formula & case & theory & remark & result \\
\hline
a-SiO2 (4.1 OH/nm²) & tetrakis(dimethylamido)titanium adsorbed on a full inhibitor layer of acetic acid (bound by AcOH + OH* → C2H3O2* + H2O; 3.4 per nm²), 1.45 nm² of surface per supercell & transition-state theory on HSE06-D3(BJ)//r2SCAN+rVV10 & not checked against measurements; one patch of a glass that a learned potential made; the slab has a lower form; with estimated vibrations & kB T² d ln k_des/dT for molecular desorption at 250 °C 0.64 eV; base-10 logarithm of the rate constant for desorption of the intact molecule in s⁻¹ at 150 °C 11.2; base-10 logarithm of the rate constant for desorption of the intact molecule in s⁻¹ at 250 °C 12.7 \\
amorphous HfO2 with 6.7 OH per nm² & Mo(C6H6)2 adsorbed, 1.19 nm² cell & transition-state theory on ωB97M-V//r2SCAN+rVV10 & not checked against measurements; a structure isn't fully relaxed; one patch of a glass that a learned potential made & kB T² d ln k_des/dT for molecular desorption at 250 °C 1.16 eV; base-10 logarithm of the rate constant for desorption of the intact molecule in s⁻¹ at 150 °C 2.6; base-10 logarithm of the rate constant for desorption of the intact molecule in s⁻¹ at 250 °C 5.3; base-10 logarithm of the rate constant for desorption of the intact molecule in s⁻¹ at 350 °C 7.0; base-10 logarithm of the rate constant for desorption of the intact molecule in s⁻¹ at 450 °C 8.3 \\
amorphous Si3N4 with 4.3 NH2 and 4.3 NH per nm² & bis(tert-butylimido)bis(dimethylamido)molybdenum adsorbed on a full inhibitor layer of acetylacetone (enol) (bound by Hacac + NH2* → C5H7O2* + NH3; 3.4 per nm²), 1.16 nm² cell & transition-state theory on HSE06-D3(BJ)//r2SCAN+rVV10 & not checked against measurements; crowded by its periodic images; one patch of a glass that a learned potential made; the slab has a lower form; with estimated vibrations & kB T² d ln k_des/dT for molecular desorption at 250 °C 0.78 eV; base-10 logarithm of the rate constant for desorption of the intact molecule in s⁻¹ at 150 °C 10.4; base-10 logarithm of the rate constant for desorption of the intact molecule in s⁻¹ at 250 °C 12.2 \\
clean W(110) & Mo(CO)6 adsorbed on a full inhibitor layer of thiophene (bound by thiophene → C4H4S*; 2.7 per nm²), less one molecule per cell,, 1.48 nm² of surface per supercell & transition-state theory on r2SCAN+rVV10 & not checked against measurements; with estimated vibrations & kB T² d ln k_des/dT for molecular desorption at 250 °C 0.50 eV; log10(ν_des / s⁻¹) for desorption of the intact molecule at 250 °C 16.4; base-10 logarithm of the rate constant for desorption of the intact molecule in s⁻¹ at 150 °C 10.4; base-10 logarithm of the rate constant for desorption of the intact molecule in s⁻¹ at 250 °C 11.6; base-10 logarithm of the rate constant for desorption of the intact molecule in s⁻¹ at 350 °C 12.3 \\